DFT results

aqueous cleavage of the Si-Si bond of Si(SiH3)(PH2)(OH)-SiH3 (a cluster model of silicon with phosphorus) by HF, 3 added explicit waters, c(etchant) = 1 mol/L, along the associative path | PBE0-D3(BJ)/SMD//B3LYP-D4 (remark: this method missed its lab check) | reactant-complex free energy at 25 °C, referenced to the free reactants: 18.4 kJ mol⁻¹ | G_rel of the 1st TS (Si–F formation with 2-fold H transfer, 25 °C, separated reactants as reference): 60.5 kJ mol⁻¹ | ΔG_IM relative to the sum of the isolated reactants (adduct intermediate, T = 25 °C): 48.9 kJ mol⁻¹ | relative Gibbs energy of TS2 at 25 °C (Si-Si bond cleavage and 2 H transfers, separated reactants = 0): 94.2 kJ mol⁻¹ | ΔG(separated reactants → product complex) at 25 °C: -69.6 kJ mol⁻¹